Simulation summary

| Formula | System | Theory | Remark | Result |
|---|---|---|---|---|
| CH₃-functionalized a-SiO₂ with 4.1 Si-CH₃ sites per nm² | C atom (in a molecule with no bond to the surface; bonded to 2 C and S) of intact adsorbed PhSH, at a coverage of 0.69/nm² | r²SCAN on r²SCAN+rVV10 geometries | one small patch, and a learned potential made the glass | net Bader charge of the carbon atom in the ground state -0.27 e; Bader charge on core-ionised C, counting the hole's positive charge -1.26 e; adsorbate Bader electron gain in the core-hole state (overstates charge transfer) 0.07 |
| Ru(0001) with one fcc-bound H atom per top-layer Ru atom | C atom (in C9H24NO3Si, which has no bond to the surface; bonded to 2 H, O and C; 4.1 Å above the adsorbate-free surface's top heavy atom; one of 2 alike) of reacted (3-aminopropyl)triethoxysilane (turned into C9H24NO3Si (with H from the slab, with no bond to the surface)), at a coverage of 0.63/nm² | r²SCAN on r²SCAN+rVV10 geometries | other products may be lower | net Bader charge of the carbon atom in the ground state 0.50 e |